rhombohedral Li3CuF6 (space group #146)
functional: SevenNet-0 (machine-learned potential)
elastic stiffness c44: 18.74 GPa
Hill-averaged Poisson ratio: 0.313
polycrystalline P-wave velocity: 5.072 km/s
transverse wave speed cT in a polycrystalline solid: 2.647 km/s
ΘD (elastic): 407.2 K

RuCu5 (space group P4/mmm)
functional: PET-OMAD-S (machine-learned potential)
elastic stiffness c44: 88.90 GPa
Hill-averaged Poisson ratio: 0.359
polycrystalline P-wave velocity: 4.991 km/s
transverse wave speed cT in a polycrystalline solid: 2.341 km/s
ΘD (elastic): 345.0 K

rhombohedral MgCd6Te7 (space group #160)
functional: PET-MAD-S 1.6+D3(BJ) (machine-learned potential)
elastic stiffness c44: 9.50 GPa
Hill-averaged Poisson ratio: 0.373
polycrystalline P-wave velocity: 3.130 km/s
transverse wave speed cT in a polycrystalline solid: 1.408 km/s
ΘD (elastic): 145.5 K

rhombohedral DyAgCu3Au (space group #160)
functional: MACE-MPA-0 (machine-learned potential)
elastic stiffness c44: 35.97 GPa
Hill-averaged Poisson ratio: 0.337
polycrystalline P-wave velocity: 3.701 km/s
transverse wave speed cT in a polycrystalline solid: 1.834 km/s
ΘD (elastic): 240.8 K

tetragonal MnCoNi2Al4 (space group #123)
functional: MACE-MPA-0 (machine-learned potential)
elastic stiffness c44: 117.3 GPa
Hill-averaged Poisson ratio: 0.272
polycrystalline P-wave velocity: 6.638 km/s
transverse wave speed cT in a polycrystalline solid: 3.712 km/s
ΘD (elastic): 536.2 K

trigonal BaSnCu2P2 (space group #164)
functional: SevenNet-0 (machine-learned potential)
elastic stiffness c44: 24.85 GPa
Hill-averaged Poisson ratio: 0.345
polycrystalline P-wave velocity: 4.261 km/s
transverse wave speed cT in a polycrystalline solid: 2.071 km/s
ΘD (elastic): 251.7 K

TiZrSnSe6 (space group P312)
functional: rev-vdW-DF2
elastic stiffness c44: 10.70 GPa
Hill-averaged Poisson ratio: 0.280

rhombohedral AgCS3 (space group #167)
functional: MACE-MPA-0 (machine-learned potential)
remark: doubtful: it relaxed to a cell whose proportions differ from the given one's by over 8%
elastic stiffness c44: 6.65 GPa
Hill-averaged Poisson ratio: 0.416
polycrystalline P-wave velocity: 3.848 km/s
transverse wave speed cT in a polycrystalline solid: 1.462 km/s
ΘD (elastic): 183.9 K

tetragonal LuPt2Ni (space group #123)
functional: PET-OMat-S (machine-learned potential)
elastic stiffness c44: 93.23 GPa
Hill-averaged Poisson ratio: 0.303
polycrystalline P-wave velocity: 4.037 km/s
transverse wave speed cT in a polycrystalline solid: 2.146 km/s
ΘD (elastic): 283.7 K

La2PdMgSb2O2 (space group P-4m2)
functional: MACE-MPA-0 (machine-learned potential)
elastic stiffness c44: 32.12 GPa
Hill-averaged Poisson ratio: 0.329
polycrystalline P-wave velocity: 4.189 km/s
transverse wave speed cT in a polycrystalline solid: 2.115 km/s
ΘD (elastic): 254.5 K

tetragonal V2CoNi3 (space group #123)
functional: PET-OMat-S (machine-learned potential)
elastic stiffness c44: 122.4 GPa
Hill-averaged Poisson ratio: 0.320
polycrystalline P-wave velocity: 6.106 km/s
transverse wave speed cT in a polycrystalline solid: 3.139 km/s
ΘD (elastic): 463.5 K

trigonal Cd5MgS5Te (space group #156)
functional: MACE-MPA-0 (machine-learned potential)
elastic stiffness c44: 12.28 GPa
Hill-averaged Poisson ratio: 0.365
polycrystalline P-wave velocity: 3.791 km/s
transverse wave speed cT in a polycrystalline solid: 1.747 km/s
ΘD (elastic): 194.6 K

rhombohedral Pt3Pd4 (space group #146)
functional: EAM (force field)
elastic stiffness c44: 57.08 GPa
Hill-averaged Poisson ratio: 0.388
polycrystalline P-wave velocity: 4.633 km/s
transverse wave speed cT in a polycrystalline solid: 1.985 km/s
ΘD (elastic): 272.6 K

Ti2SiGeO8 (space group I-4m2)
functional: SevenNet-l3i5+D3(BJ) (machine-learned potential)
elastic stiffness c44: 68.15 GPa
Hill-averaged Poisson ratio: 0.353
polycrystalline P-wave velocity: 8.981 km/s
transverse wave speed cT in a polycrystalline solid: 4.281 km/s
ΘD (elastic): 660.4 K

rhombohedral CdB2GeO6 (space group #148)
functional: MACE-MPA-0 (machine-learned potential)
elastic stiffness c44: 44.96 GPa
Hill-averaged Poisson ratio: 0.286
polycrystalline P-wave velocity: 6.724 km/s
transverse wave speed cT in a polycrystalline solid: 3.678 km/s
ΘD (elastic): 565.8 K

trigonal Au2Pt7 (space group #162)
functional: MACE-MPA-0 (machine-learned potential)
elastic stiffness c44: 36.21 GPa
Hill-averaged Poisson ratio: 0.403
polycrystalline P-wave velocity: 3.729 km/s
transverse wave speed cT in a polycrystalline solid: 1.504 km/s
ΘD (elastic): 200.7 K